* HCl adsorbed on the H-precovered (15.4 nm⁻²), Co/Si-terminated CoSi(100) surface, 1.17 nm² cell: rev-vdW-DF2 Cl–H bond length in the adsorbate 1.32 Å